DFT results

When an inhibitor layer of acetic acid (bound by AcOH + NH2* → C2H3O2* + NH3) on a-Si3N4 with 4.3 NH2/nm² and 4.3 NH/nm² (1.16 nm² cell, 0.9 molecules per nm²) is calculated with r2SCAN+rVV10 (remark: one patch of a glass that a learned potential made; the slab has a lower form), the van der Waals surface coverage is 0.16, the largest opening diameter is 9.7 Å and the mean h_top of the molecules, measured from the surface is 2.5 Å.
When CoSi2 in Fm-3m (fluorite-type structure, under a constant hydrostatic tension of 2 GPa, in tension along [100], other stresses relaxed, stress and strain counted from the hydrostatic state) is calculated with r2SCAN (remark: run without spin, though a magnetic state lies lower at the highest stress; past the first instability in r2SCAN), the length of the most stretched Si–Si bond at 45% tensile strain is 3.865 Å, the length of the most stretched Si–Si bond at 47.5% tensile strain is 3.932 Å, the length of the most stretched Si–Si bond at 50% tensile strain is 3.998 Å, the length of the most stretched Si–Si bond at 52.5% tensile strain is 4.065 Å, the length of the most stretched Si–Si bond at 55% tensile strain is 4.132 Å and the length of the most stretched Si–Si bond at 57.5% tensile strain is 4.198 Å.
When an N atom (in C2H6N; bonded to 2 C, and to 2 Zn of the surface; one of 2 alike) of the adsorbed product of the step Hf(NMe2)3* → Hf(NMe2)2* + NMe2* (earlier: Hf(NMe2)4 dissociates at its bond to NMe2) on clean wurtzite ZnO(10-10) (coverage 0.75 per nm²) is calculated with r2SCAN+rVV10 (remark: the product may have lower forms), the minimum N–C bond length is 1.46 Å, the maximum bond distance r_max(N–C) is 1.47 Å, the distance from N to the nearest surface Zn atom is 1.96 Å, the longest N–Zn(surf) bond length is 2.08 Å and the vertical distance above the highest heavy atom of the adsorbate-free surface is 1.9 Å.
When F_As in zinc-blende InAs in F-43m (charge +2, F relaxed off the site, no free-carrier scattering) is calculated with r2SCAN + T-matrix and Boltzmann transport (remark: this method missed its lab check on dopants that give free carriers; the defect's scattering is probably a little low; the host's gap nearly or wholly closes in this functional; rough, as a distortion around the defect is nearly unstable), the phononic thermal conductivity at 300 K with 1 × 10¹⁷ defects per cubic centimeter is 24.0 W m-1 K-1, the κL at 300 K with 1 × 10¹⁸ defects/cm³ is 22.4 W m-1 K-1, the phononic thermal conductivity at 300 K with 1 × 10¹⁹ defects per cubic centimetre is 16.0 W m-1 K-1, the κ_latt(300 K) at a defect concentration of 1×10²⁰ cm⁻³ is 7.84 W m-1 K-1 and the κL at 300 K with 1 × 10²¹ defects/cm³ is 3.06 W m-1 K-1.